Calculated properties

r2SCAN+rVV10 on rev-vdW-DF2 geometries predicts that an ordered monolayer of the thiol C11H24OS (R-SH → RS* + ½ H2, R = 11-hydroxyundecyl) on bare W(110) substrate (molecules packed at 4.04 per nm², 2 to a cell) (remark: this kind of calculation missed its lab check; such changes were mostly too negative) has a WF shift vs. uncoated substrate of -1.83 eV.
r2SCAN+rVV10 on rev-vdW-DF2 geometries predicts that an ordered monolayer of the thiol C12H10S (R-SH → RS* + ½ H2, R = biphenyl-4-yl) on bare Ru(0001) substrate (molecules packed at 4.54 per nm², 2 to a cell) (remark: this kind of calculation missed its lab check; such changes were mostly too negative) has a WF shift vs. uncoated substrate of -2.10 eV.
rev-vdW-DF2 predicts that an ordered monolayer of the carboxylic acid C12H24O2 (R-COOH → RCOO* + ½ H2, R = undecyl) on bare Cu(100) substrate (molecules packed at 4.51 per nm², 2 to a cell) (remark: this kind of calculation missed its lab check; such changes were mostly too negative) has a WF shift vs. uncoated substrate of -0.76 eV.
BEEF-vdW on rev-vdW-DF2 geometries predicts that an ordered monolayer of the alkyne C12H5F17 (R-C≡CH → RCC* + ½ H2, R = 1H,1H,2H,2H-perfluorodecyl) on bare Mo(110) substrate (molecules packed at 3.58 per nm², 1 to a cell) (remark: this kind of calculation missed its lab check; such changes were mostly too negative) has a WF shift vs. uncoated substrate of 0.81 eV.
optB88-vdW on rev-vdW-DF2 geometries predicts that an ordered monolayer of the thiol C12H26S (R-SH → RS* + H*, R = dodecyl, H* on a surface anion) on bare monoclinic HfO2(001) (3.79 molecules per nm², 1 per cell) (remark: this kind of calculation missed its lab check; such changes were mostly too negative) has a work function change upon coating (vacuum level shift, no band bending) of -1.23 eV.
optB88-vdW on rev-vdW-DF2 geometries predicts that an ordered monolayer of the phosphonic acid C7H9O3P (R-PO(OH)2 → RPO3H* + H*, R = benzyl, H* on a surface anion) on bare (111)-oriented Cu₂O surface (molecules packed at 3.23 per nm², 1 to a cell) (remark: this kind of calculation missed its lab check; such changes were mostly too negative; a non-stoichiometric surface may be more stable; includes a rearrangement of the surface) has a work function change upon coating (vacuum level shift, no band bending) of -1.00 eV.
BEEF-vdW on rev-vdW-DF2 geometries gives an ordered monolayer of the sulfonic acid C18H38O3S (R-SO3H → RSO3* + H*, R = octadecyl, H* on a surface anion) on clean (101) facet of anatase-phase TiO₂ (molecules packed at 2.58 per nm², 1 to a cell) (remark: this kind of calculation missed its lab check; such changes were mostly too negative) a work function change upon coating (vacuum level shift, no band bending) of -0.07 eV.
r2SCAN+rVV10 on rev-vdW-DF2 geometries predicts that an ordered monolayer of the silanetriol C12H28O3Si (O-H* + R-Si(OH)3 → O-Si(OH)2R* + H2O, R = dodecyl) on SiO₂(101) (α-cristobalite, 4.9 single Si-OH/nm²) (molecules packed at 4.9 per nm², 2 to a cell) (remark: this kind of calculation missed its lab check; such changes were mostly too negative; the silanes aren't cross-linked) has a work function change upon coating (vacuum level shift, no band bending) of -0.06 eV.